When the gas-phase reaction Ga(CH3)I2 + HI → GaI3 + CH4 is calculated with ωB97M-V//ωB97X-D3(BJ) (remark: this method missed its lab check on activation energies), the ΔH‡(298 K) relative to separated reactants on the singlet surface is 57.8 kJ mol⁻¹.
When the gas-phase protolysis SiH2I2 + CH3CH(CH3)OH → SiHI2OCH(CH3)2 + H2 is calculated with PBE0-D3(BJ)//ωB97X-D3(BJ) (remark: the same calculation in ωB97M-V missed its lab check on activation energies), the ΔH‡(298 K) relative to separated reactants on the singlet surface is 96.2 kJ mol⁻¹.
We ran PBE0-D3(BJ)//ωB97X-D3(BJ) on the gas-phase protolysis Pt(MeCp)(CH3)2(OH) + H2O → Pt(MeCp)(CH3)(OH)2 + CH4 (remark: the same calculation in ωB97M-V missed its lab check on activation energies) and found that its ΔH‡(298 K) relative to separated reactants on the singlet surface is 156.0 kJ mol⁻¹.
We ran PBE0-D3(BJ)//ωB97X-D3(BJ) on the insertion BBr3(g) + SiF2(g) → BBr2SiBrF2(g) (remark: the same calculation in ωB97M-V missed its lab check on activation energies) and found that its ΔH‡(298 K) relative to separated reactants on the singlet surface is -5.0 kJ mol⁻¹.
When the insertion VCl4(g) + SiF2(g) → V(SiClF2)Cl3(g) is calculated with PBE0-D3(BJ)//ωB97X-D3(BJ) (remark: the same calculation in ωB97M-V missed its lab check on activation energies), the enthalpy barrier at 298 K with respect to the free reactants on the doublet potential energy surface is -8.6 kJ mol⁻¹.
We ran r2SCAN-D4//ωB97X-D3(BJ) on the gas-phase abstraction Cu(P(CH3)3)(acac) + H → Cu(CH3C(O)CHC(CH2)O)(P(CH3)3) + H2 (acac: acetylacetonate) (remark: the same calculation in ωB97M-V missed its lab check on activation energies) and found that its enthalpy barrier at 298 K with respect to the free reactants on the doublet potential energy surface is -4.5 kJ mol⁻¹.
When the gas-phase reaction Hf(CH3O)2(OH)2 + H2O → Hf(CH3O)(OH)3 + CH3OH is calculated with ωB97M-V//ωB97X-D3(BJ) (remark: this method missed its lab check on activation energies; the saddle lies below the separated products), the ΔH‡(298 K) relative to separated reactants on the singlet surface is -15.5 kJ mol⁻¹.
We ran PW6B95-D3(BJ)//ωB97X-D3(BJ) on the vapor-phase ligand metathesis of MoO2Cl2 with Ga(CH3)3 giving MoO2(CH3)Cl and Ga(CH3)2Cl (remark: not checked against measurements) and found that its ΔH‡(298 K) relative to separated reactants on the singlet surface is -6.6 kJ mol⁻¹.
We ran r2SCAN-D4//ωB97X-D3(BJ) on the gas-phase protolysis MgCp2 + CH3OH → Mg(CH3O)Cp + CpH (remark: the same calculation in ωB97M-V missed its lab check on activation energies; the saddle lies below the separated products) and found that its ΔH‡(298 K) relative to separated reactants on the singlet surface is 1.7 kJ mol⁻¹.
When the gas-phase protolysis SiBr3OCH3 + CH3OH → SiBr2(OCH3)2 + HBr is calculated with r2SCAN-D4//ωB97X-D3(BJ) (remark: the same calculation in ωB97M-V missed its lab check on activation energies), the ΔH‡(298 K) relative to separated reactants on the singlet surface is 44.5 kJ mol⁻¹.
When the gas-phase abstraction Ir(Me-amd)(CO)2 + Cl → Ir(CH3NC(CH3)NCH2)(CO)2 + HCl (Me-amd: N,N'-dimethylacetamidinate) is calculated with r2SCAN-D4//ωB97X-D3(BJ) (remark: the same calculation in ωB97M-V missed its lab check on activation energies; the saddle lies below the separated products), the enthalpy barrier at 298 K with respect to the free reactants on the doublet potential energy surface is -93.1 kJ mol⁻¹.
We ran PW6B95-D3(BJ)//ωB97X-D3(BJ) on the gas-phase reaction Hf(CH3O)(MeCp)2(CH3) + cyclo[OSiH2OSiH2OSiH2] → Hf(OSiH2OSiH2OSiH2OCH3)(MeCp)2(CH3) (second reactant: a molecular model of a siloxane ring of three Si; surface modeled: silica) (remark: not checked against measurements) and found that its ΔH‡(298 K) relative to separated reactants on the singlet surface is -12.3 kJ mol⁻¹.
We ran CCSD(T)//ωB97X-D3(BJ) on the vapor-phase ligand metathesis of InH2F with SiH4 giving InH3 and SiH3F (remark: not checked against measurements; its basis overbinds saddles with such heavy atoms, so the barrier is probably too low) and found that its ΔH‡(298 K) relative to separated reactants on the singlet surface is 2.6 kJ mol⁻¹.
We ran r2SCAN-D4//ωB97X-D3(BJ) on the vapor-phase ligand metathesis of GeH3Cl with BH3 giving GeH4 and BH2Cl (remark: not checked against measurements) and found that its ΔH‡(298 K) relative to separated reactants on the singlet surface is 25.9 kJ mol⁻¹.
We ran ωB97M-V//ωB97X-D3(BJ) on the gas-phase reaction between Rh(hfac)(CO)2 and Al(CH3)2Cl that forms RhCl(CO)2 and Al(hfac)(CH3)2 (hfac: hexafluoroacetylacetonate) (remark: not checked against measurements; the saddle lies below the separated products) and found that its ΔH‡(298 K) relative to separated reactants on the singlet surface is -52.2 kJ mol⁻¹.
We ran r2SCAN-D4//ωB97X-D3(BJ) on the vapor-phase conversion of Mo(CH2CHCHCH2)2 into MoH(CH2CHCHCH2)2(OH) via H2O oxidative addition (remark: the same calculation in ωB97M-V missed its lab check on activation energies) and found that its ΔH‡(298 K) relative to separated reactants on the singlet surface is 47.9 kJ mol⁻¹.
We ran ωB97M-V//ωB97X-D3(BJ) on the gas-phase insertion TaH3Cp2 + SiH2 → TaH2(SiH3)Cp2 (remark: this method missed its lab check on activation energies) and found that its ΔH‡(298 K) relative to separated reactants on the singlet surface is -103.1 kJ mol⁻¹.
We ran ωB97M-V//ωB97X-D3(BJ) on the gas-phase protolysis Rh(EtCp)(chd) + N2H4 → Rh(NH2NH)(chd) + EtCpH (EtCpH: 1-ethylcyclopentadiene, chd: 1,3-cyclohexadiene) (remark: this method missed its lab check on activation energies) and found that its ΔH‡(298 K) relative to separated reactants on the singlet surface is 161.3 kJ mol⁻¹.
We ran PW6B95-D3(BJ)//ωB97X-D3(BJ) on the gas-phase oxidative addition RhCp + HF → RhHCpF (remark: the same calculation in ωB97M-V missed its lab check on activation energies) and found that its transition-state enthalpy relative to the separated reactants at 298 K for the triplet pathway is 44.3 kJ mol⁻¹.
When the gas-phase oxidative addition Rh(EtCp)(CO) + CH3CH2I → Rh(C2H5)(EtCp)I(CO) is calculated with PW6B95-D3(BJ)//ωB97X-D3(BJ) (remark: the same calculation in ωB97M-V missed its lab check on activation energies; backside and radical paths weren't searched), the ΔH‡(298 K) relative to separated reactants on the singlet surface is -23.7 kJ mol⁻¹.
When the gas-phase reaction SbH2Et → SbH3 + C2H4 is calculated with r2SCAN-D4//PBE0-D3(BJ) (remark: not checked against measurements), the one-step enthalpic barrier at 298 K is 221.1 kJ mol⁻¹.
When the gas-phase reaction Ta(OH)3Cl2 + H2O → Ta(OH)4Cl + HCl is calculated with PBE0-D3(BJ)//ωB97X-D3(BJ) (remark: the same calculation in ωB97M-V missed its lab check on activation energies; the saddle lies below the separated products), the ΔH‡(298 K) relative to separated reactants on the singlet surface is 2.3 kJ mol⁻¹.
We ran r2SCAN-D4//ωB97X-D3(BJ) on the gas-phase protolysis AlH(CH3)2 + PH3 → AlH(CH3)(PH2) + CH4 (remark: the same calculation in ωB97M-V missed its lab check on activation energies) and found that its ΔH‡(298 K) relative to separated reactants on the singlet surface is 55.9 kJ mol⁻¹.
When the vapor-phase conversion of RhCl3 into RhH(OH)Cl3 via H2O oxidative addition is calculated with PBE0-D3(BJ)//ωB97X-D3(BJ) (remark: the same calculation in ωB97M-V missed its lab check on activation energies; a ground state's spin is unsure), the transition-state enthalpy relative to the separated reactants at 298 K for the triplet pathway is 108.7 kJ mol⁻¹.
When the gas-phase protolysis SiH3N(CH3)2 + HN(CH3)2 → SiH2(N(CH3)2)2 + H2 is calculated with ωB97M-V//ωB97X-D3(BJ) (remark: this method missed its lab check on activation energies), the ΔH‡(298 K) relative to separated reactants on the singlet surface is 118.2 kJ mol⁻¹.
We ran ωB97M-V//ωB97X-D3(BJ) on the gas-phase ligand exchange MoH2Cp2 + TiCl4 → MoHCp2Cl + TiHCl3 (remark: not checked against measurements; the saddle lies below the separated products) and found that its ΔH‡(298 K) relative to separated reactants on the singlet surface is 78.4 kJ mol⁻¹.
We ran r2SCAN-D4//ωB97X-D3(BJ) on the gas-phase oxidative addition RhCp(CO) + H2S → RhHCp(SH)(CO) (remark: the same calculation in ωB97M-V missed its lab check on activation energies) and found that its ΔH‡(298 K) relative to separated reactants on the singlet surface is -113.8 kJ mol⁻¹.
We ran ωB97M-V//ωB97X-D3(BJ) on the gas-phase reaction SiBr2(NH2)2 + NH3 → SiBr(NH2)3 + HBr (remark: this method missed its lab check on activation energies; the saddle lies below the separated products; a lower saddle may exist) and found that its ΔH‡(298 K) relative to separated reactants on the singlet surface is -3.3 kJ mol⁻¹.
We ran r2SCAN-D4//ωB97X-D3(BJ) on the gas-phase abstraction Cu(Me-amd) + OH → Cu(CH3NC(CH2)NCH3) + H2O (Me-amd: N,N'-dimethylacetamidinate) (remark: the same calculation in ωB97M-V missed its lab check on activation energies; the saddle lies below the separated products) and found that its enthalpy barrier at 298 K with respect to the free reactants on the doublet potential energy surface is -116.3 kJ mol⁻¹.
When the gas-phase reaction CpTa(CO)4 + HBr → TaBr(CO)4 + C5H6 is calculated with ωB97M-V//ωB97X-D3(BJ) (remark: this method missed its lab check on activation energies), the ΔH‡(298 K) relative to separated reactants on the singlet surface is 136.1 kJ mol⁻¹.
We ran PBE0-D3(BJ)//ωB97X-D3(BJ) on the gas-phase oxidative addition Ru(CH3)Cp(CO) + H2O → RuH(CH3)Cp(OH)(CO) (remark: the same calculation in ωB97M-V missed its lab check on activation energies) and found that its ΔH‡(298 K) relative to separated reactants on the singlet surface is 35.7 kJ mol⁻¹.
We ran PBE0-D3(BJ)//ωB97X-D3(BJ) (ωB97X-V for some structures) on the gas-phase addition of SiH4 to MoO2(acac)2 giving Mo(SiH3O)(acac)2(OH) (acac: acetylacetonate) (remark: not checked against measurements) and found that its ΔH‡(298 K) relative to separated reactants on the singlet surface is 108.3 kJ mol⁻¹.